the aqueous conversion of [Co(C2H7NO)(H2O)4]³⁺ (octahedral, singlet, ligand bound by 1 alcohol OH and 1 amine N, protonated at coordinated alcohol O) to [Co(C2H7NO)(H2O)5]³⁺ (octahedral, quintet, ligand bound by 1 alcohol O, protonated at amine N), balanced by liquid water; ligand, in any protonation state: ethanolamine by r²SCAN-D4/SMD//B3LYP-D4 with no outer waters (remark: not checked against measurements) → ΔG°(25 °C) 0.5 kJ/mol
aqueous conversion of [TiO(C2H3O2)2(H2O)2] (distorted pentagonal bipyramidal, singlet, ligand bound by 4 carboxyl O) to [Ti(C2H3O2)(C2H4O2)(OH)3] (octahedral, singlet, ligand bound by 3 carboxyl O, protonated at carboxyl O), balanced by liquid water; ligand, in any protonation state: acetate by LC-ωPBE-D3(BJ)/SMD//B3LYP-D4 with no outer waters (remark: not checked against measurements) → ΔG°(25 °C) 10.9 kJ/mol
the aqueous conversion of [MoOF3(H2O)2] (distorted octahedral, doublet) to [MoOF3(H2O)] (square pyramidal, doublet), balanced by liquid water by r²SCAN-D4/SMD//B3LYP-D4 with no outer waters (remark: not checked against measurements) → ΔG°(25 °C) 12.8 kJ/mol
aqueous conversion of [La(OH)(H2O)7]²⁺ (dodecahedral, singlet) to [La(OH)(H2O)5]²⁺ (octahedral, singlet), balanced by liquid water by LC-ωPBE-D3(BJ)/SMD//B3LYP-D4 with no outer waters (remark: not checked against measurements) → ΔG°(25 °C) 2.1 kJ/mol
aqueous conversion of [InCl2(H2O)4]⁺ (octahedral, singlet) to [InCl2(H2O)5]⁺ (pentagonal bipyramidal, singlet), balanced by liquid water by PBE0-D3(BJ)/SMD//B3LYP-D4 with no outer waters (remark: not checked against measurements) → ΔG°(25 °C) 25.9 kJ/mol
aqueous conversion of [MoCl2(OH)4]²⁻ (octahedral, triplet) to [MoOCl2(OH)2]²⁻ (trigonal bipyramidal, singlet), balanced by liquid water by PBE0-D3(BJ)/SMD//B3LYP-D4 with no outer waters (remark: not checked against measurements) → ΔG°(25 °C) 18.6 kJ/mol
aqueous conversion of [RuO2(H2O)4]²⁺ (octahedral, triplet) to [RuO(OH)2(H2O)3]²⁺ (octahedral, singlet), balanced by liquid water by r²SCAN-D4/SMD//B3LYP-D4 with no outer waters (remark: not checked against measurements) → ΔG°(25 °C) 9.0 kJ/mol
aqueous conversion of [CrF4(OH)(H2O)]²⁻ (octahedral, quartet) to [CrF4(OH)]²⁻ (square pyramidal, quartet), balanced by liquid water by ωB97M-V/SMD//B3LYP-D4 with no outer waters (remark: not checked against measurements) → ΔG°(25 °C) 23.3 kJ/mol
aqueous conversion of [Sc(C2H6O7P2)(H2O)5]⁺ (capped trigonal prismatic, singlet, ligand bound by 2 phosphoryl O, protonated at alcohol O and phosphoryl O ×2) to [Sc(C2H6O7P2)(H2O)4]⁺ (octahedral, singlet, ligand bound by 2 phosphoryl O, protonated at alcohol O and phosphoryl O ×2), balanced by liquid water; ligand, in any protonation state: 1-hydroxyethane-1,1-diphosphonate by ωB97M-V/SMD//B3LYP-D4 with no outer waters (remark: not checked against measurements) → ΔG°(25 °C) -2.5 kJ/mol
the aqueous conversion of [ZrCl(OH)(H2O)6]²⁺ (dodecahedral, singlet) to [ZrCl(OH)(H2O)5]²⁺ (pentagonal bipyramidal, singlet), balanced by liquid water by PBE0-D3(BJ)/SMD//B3LYP-D4 with no outer waters (remark: not checked against measurements) → ΔG°(25 °C) -10.1 kJ/mol
aqueous conversion of [Ta(C2H3O2)(OH)4(H2O)] (octahedral, singlet, ligand bound by 1 carboxyl O) to [Ta(C2H3O2)(OH)4] (octahedral, singlet, ligand bound by 2 carboxyl O), balanced by liquid water; ligand, in any protonation state: acetate by r²SCAN-D4/SMD//B3LYP-D4 with no outer waters (remark: not checked against measurements) → ΔG°(25 °C) 10.9 kJ/mol
the aqueous conversion of [Pb(NH3)3(H2O)2]²⁺ (roughly square pyramidal, singlet) to [Pb(NH3)3(H2O)]²⁺ (seesaw, singlet), balanced by liquid water by ωB97M-V/SMD//B3LYP-D4 with no outer waters (remark: not checked against measurements) → ΔG°(25 °C) -5.1 kJ/mol
aqueous conversion of [NbO(OH)4(H2O)]⁻ (octahedral, singlet) to [NbO(OH)4]⁻ (square pyramidal, singlet), balanced by liquid water by ωB97M-V/SMD//B3LYP-D4 with 12 explicit outer waters and a learned potential's vibrations (remark: not checked against measurements; unsure by about 10 kJ/mol) → ΔG°(25 °C) 17.0 kJ/mol
reaction [GaF$_3$(H$_2$O)$_3$] (octahedral, singlet) → [GaF$_3$(H$_2$O)$_2$] (trigonal bipyramidal, singlet) in water, balanced by liquid water by r²SCAN-D4/SMD//B3LYP-D4 with no outer waters (remark: not checked against measurements) → ΔG°(25 °C) 11.6 kJ/mol
aqueous conversion of [NbO(OH)(H2O)4]²⁺ (distorted octahedral, singlet) to [Nb(OH)3(H2O)3]²⁺ (octahedral, singlet), balanced by liquid water by r²SCAN-D4/SMD//B3LYP-D4 with no outer waters (remark: not checked against measurements) → ΔG°(25 °C) -3.0 kJ/mol
aqueous conversion of [Fe(C2H6O7P2)(OH)(H2O)3] (octahedral, sextet, ligand bound by 2 phosphoryl O, protonated at alcohol O and phosphoryl O ×2) to [Fe(C2H6O7P2)(OH)(H2O)2] (octahedral, sextet, ligand bound by 1 alcohol OH and 2 phosphoryl O, protonated at coordinated alcohol O and phosphoryl O ×2), balanced by liquid water; ligand, in any protonation state: 1-hydroxyethane-1,1-diphosphonate by r²SCAN-D4/SMD//B3LYP-D4 with no outer waters (remark: not checked against measurements) → ΔG°(25 °C) 4.6 kJ/mol
aqueous conversion of [SiO(C2H3NO2)(OH)2]²⁻ (tetrahedral, singlet, ligand bound by 1 O on N) to [Si(C2H3NO2)(OH)4]²⁻ (trigonal bipyramidal, singlet, ligand bound by 1 O on N), balanced by liquid water; ligand, in any protonation state: acetohydroxamate by ωB97M-V/SMD//B3LYP-D4 with no outer waters (remark: not checked against measurements) → ΔG°(25 °C) 8.8 kJ/mol
aqueous conversion of [Sn(C2H8N2)(H2O)2]²⁺ (distorted seesaw, singlet, ligand bound by 2 amine N) to [Sn(C2H9N2)(OH)(H2O)3]²⁺ (square pyramidal, singlet, ligand bound by 1 amine N, protonated at amine N), balanced by liquid water; ligand, in any protonation state: ethylenediamine by r²SCAN-D4/SMD//B3LYP-D4 with no outer waters (remark: not checked against measurements) → ΔG°(25 °C) 12.8 kJ/mol
aqueous conversion of [Ru(C6H4O2)(H2O)4]⁺ (octahedral, doublet, ligand bound by 2 phenolic O) to [Ru(C6H5O2)(OH)(H2O)4]⁺ (octahedral, doublet, ligand bound by 1 phenolic O, protonated at phenolic O), balanced by liquid water; ligand, in any protonation state: catecholate by r²SCAN-D4/SMD//B3LYP-D4 with no outer waters (remark: not checked against measurements) → ΔG°(25 °C) 37.2 kJ/mol
aqueous conversion of [VOF3(OH)(H2O)]⁻ (distorted octahedral, singlet) to [VOF3(OH)]⁻ (square pyramidal, singlet), balanced by liquid water by ωB97M-V/SMD//B3LYP-D4 with no outer waters (remark: not checked against measurements) → ΔG°(25 °C) -7.3 kJ/mol
aqueous conversion of [Hf(NO3)(OH)(H2O)5]²⁺ (dodecahedral, singlet, ligand bound by 2 O) to [Hf(NO3)(OH)(H2O)6]²⁺ (tricapped trigonal prismatic, singlet, ligand bound by 2 O), balanced by liquid water; ligand, in any protonation state: nitrate by ωB97M-V/SMD//B3LYP-D4 with no outer waters (remark: not checked against measurements) → ΔG°(25 °C) 12.5 kJ/mol
aqueous conversion of [WO2(H2PO4)(OH)(H2O)2] (distorted octahedral, singlet, ligand bound by 1 phosphoryl O, protonated at phosphoryl O ×2) to [WO(H2PO4)(OH)3(H2O)] (octahedral, singlet, ligand bound by 1 phosphoryl O, protonated at phosphoryl O ×2), balanced by liquid water; ligand, in any protonation state: phosphate by PBE0-D3(BJ)/SMD//B3LYP-D4 with no outer waters (remark: not checked against measurements) → ΔG°(25 °C) 4.6 kJ/mol
the aqueous conversion of [Sb(OH)3] (trigonal pyramidal, singlet) to [Sb(OH)3(H2O)] (seesaw, singlet), balanced by liquid water by LC-ωPBE-D3(BJ)/SMD//B3LYP-D4 with no outer waters (remark: not checked against measurements) → ΔG°(25 °C) 12.9 kJ/mol
aqueous conversion of [B(C2O4)(OH)(H2O)] (tetrahedral, singlet, ligand bound by 2 carboxyl O) to [B(C2HO4)(OH)2] (trigonal planar, singlet, ligand bound by 1 carboxyl O, protonated at carboxyl O), balanced by liquid water; ligand, in any protonation state: oxalate by LC-ωPBE-D3(BJ)/SMD//B3LYP-D4 with no outer waters (remark: not checked against measurements) → ΔG°(25 °C) 17.3 kJ/mol